Simulation summary

At the GGA-PBEsol level, rutile HfO<sub>2</sub> shows an E<sub>form</sub> of -3.63 eV atom⁻¹. Measurements on HfO2 (phase not stated) find a formation enthalpy of -3.8476 eV/atom.

At the PET-OMat-S (machine-learned potential) level, ZrMoN2 (space group P-3m1) shows an E<sub>form</sub> of -0.87 eV atom⁻¹.

According to AM05, orthorhombic ordered Cd<sub>0.75</sub>Zn<sub>0.25</sub>Te (space group #65) has an E<sub>form</sub> of -0.18 eV atom⁻¹.

According to GGA-PBEsol, rhombohedral Al<sub>2</sub>CuIrSc<sub>4</sub> (space group #166) (remark: doubtful: it includes the strain energy of another functional's geometry) has an E<sub>form</sub> of -0.53 eV atom⁻¹.

According to GGA-PBEsol, monoclinic MoNbZrN<sub>3</sub> (space group #11) has an E<sub>form</sub> of -1.27 eV atom⁻¹.

At the SevenNet-0 (machine-learned potential) level, trigonal HfPbCSn (space group #156) shows an E<sub>form</sub> of 0.72 eV atom⁻¹.

At the revPBE level, tetragonal MoHfO<sub>5</sub> (space group #107) shows an E<sub>form</sub> of -2.36 eV atom⁻¹.

According to LDA, PbZnSe2 (space group R-3m) has an E<sub>form</sub> of -0.43 eV atom⁻¹.

At the r²SCAN level, zinc-blende InSb (space group F-43m) shows an E<sub>form</sub> of -0.25 eV atom⁻¹. In experiments on it, the formation enthalpy is -30.7 kJ/mol (ZnS type, 298 K).

At the GGA-PBE level, orthorhombic PbS (space group #63) (remark: doubtful: it includes the strain energy of another functional's geometry) shows an E<sub>form</sub> of -0.51 eV atom⁻¹. In the lab, PbS (Fm-3m) shows a formation enthalpy of -100 kJ/mol (298 K).

According to GGA-PBE, tetragonal In<sub>3</sub>Ni<sub>12</sub>Nb (space group #123) has an E<sub>form</sub> of -0.13 eV atom⁻¹.

According to r²SCAN, monoclinic ordered Zr<sub>0.25</sub>Ti<sub>0.75</sub>O<sub>2</sub> (space group #10) (remark: doubtful: it includes the strain energy of another functional's geometry) has an E<sub>form</sub> of -3.40 eV atom⁻¹.

At the LDA level, Tl4HfSnF12 (space group P-3m1) shows an E<sub>form</sub> of -2.71 eV atom⁻¹.

At the GGA-PBEsol level, monoclinic ordered Sc<sub>0.25</sub>Ga<sub>0.5</sub>Al<sub>0.25</sub>N (space group #6) (remark: doubtful: it includes the strain energy of another functional's geometry) shows an E<sub>form</sub> of -1.23 eV atom⁻¹.

According to PBEsol+D3(BJ), monoclinic AlGaSe<sub>3</sub> (space group #12) (remark: doubtful: it includes the strain energy of another functional's geometry) has an E<sub>form</sub> of -0.62 eV atom⁻¹.

According to LDA, hexagonal Co<sub>3</sub>YB<sub>2</sub> (space group #191) (remark: doubtful: it includes the strain energy of another functional's geometry) has an E<sub>form</sub> of -0.58 eV atom⁻¹.